Simulation summary

NaCuHg (P-6m2); SevenNet-0 (machine-learned potential); elastic stiffness constant C<sub>44</sub>: 8.94 GPa; ν<sub>VRH</sub>: 0.314; longitudinal wave velocity of the polycrystalline aggregate: 2.237 km/s; polycrystalline transverse sound velocity: 1.165 km/s; Debye characteristic temperature from elastic data: 139.9 K
Bi<sub>2</sub>RuFeO<sub>6</sub> (R3); MACE-MPA-0 (machine-learned potential) (remark: not the ground state); elastic stiffness constant C<sub>44</sub>: 45.59 GPa
CdS (P6<sub>3</sub>mc), on the lattice of CdSe; Stillinger-Weber (force field); elastic stiffness constant C<sub>44</sub>: 33.65 GPa; ν<sub>VRH</sub>: 0.181; longitudinal wave velocity of the polycrystalline aggregate: 4.625 km/s; polycrystalline transverse sound velocity: 2.885 km/s; Debye characteristic temperature from elastic data: 312.8 K [expt.: unstrained CdS (P63mc): Poisson's ratio = 0.38; unstrained CdS (hexagonal, P63mc): C44 = 15.04 GPa (single crystal, constant electric field), Debye temperature = 215 K; unstrained CdS (hexagonal, point group 6mm, P63mc): longitudinal speed of sound = 4500 m/s (single crystal, extensional mode); unstrained CdS (wurtzite, P63mc): transverse speed of sound = 1.84 km/s]
Cd<sub>7</sub>S<sub>5</sub>Se<sub>2</sub> (R3m); Stillinger-Weber (force field); elastic stiffness constant C<sub>44</sub>: 35.56 GPa; ν<sub>VRH</sub>: 0.233; longitudinal wave velocity of the polycrystalline aggregate: 4.632 km/s; polycrystalline transverse sound velocity: 2.732 km/s; Debye characteristic temperature from elastic data: 305.7 K
LiYS<sub>2</sub> (R-3m); PET-MAD-S 1.6 (machine-learned potential); elastic stiffness constant C<sub>44</sub>: 22.11 GPa; ν<sub>VRH</sub>: 0.238; longitudinal wave velocity of the polycrystalline aggregate: 5.348 km/s; polycrystalline transverse sound velocity: 3.135 km/s; Debye characteristic temperature from elastic data: 378.6 K
Cs<sub>2</sub>LiLaI<sub>6</sub> (Fm-3m); RPBE; elastic stiffness constant C<sub>44</sub>: 5.46 GPa
BaCa<sub>2</sub>PAs (P4mm); PET-OMat-S+D3(BJ) (machine-learned potential); elastic stiffness constant C<sub>44</sub>: 2.06 GPa; ν<sub>VRH</sub>: 0.369; longitudinal wave velocity of the polycrystalline aggregate: 3.591 km/s; polycrystalline transverse sound velocity: 1.636 km/s; Debye characteristic temperature from elastic data: 167.4 K
MnFe<sub>2</sub> (P-3m1); MACE-MPA-0 (machine-learned potential); elastic stiffness constant C<sub>44</sub>: 67.57 GPa; ν<sub>VRH</sub>: 0.220; longitudinal wave velocity of the polycrystalline aggregate: 5.123 km/s; polycrystalline transverse sound velocity: 3.068 km/s; Debye characteristic temperature from elastic data: 453.4 K
Cd<sub>4</sub>S<sub>3</sub>Se (P3m1); Stillinger-Weber (force field); elastic stiffness constant C<sub>44</sub>: 36.02 GPa
Ge<sub>2</sub>SSe (P4/mmm); DFT-PBEsol; elastic stiffness constant C<sub>44</sub>: 26.51 GPa; ν<sub>VRH</sub>: 0.212; longitudinal wave velocity of the polycrystalline aggregate: 4.993 km/s; polycrystalline transverse sound velocity: 3.018 km/s; Debye characteristic temperature from elastic data: 360.1 K
bcc W; DFT-PBE; elastic stiffness constant C<sub>44</sub>: 144.8 GPa [expt.: C44 = 151 GPa (bcc, single crystal, 298 K)]
CuAu-ordered InGaP2 (P-4m2); GFN1-xTB (tight binding); elastic stiffness constant C<sub>44</sub>: 42.33 GPa; ν<sub>VRH</sub>: 0.302; Vickers hardness (empirical model): 4.974 GPa; longitudinal wave velocity of the polycrystalline aggregate: 5.226 km/s; polycrystalline transverse sound velocity: 2.783 km/s; Debye characteristic temperature from elastic data: 320.7 K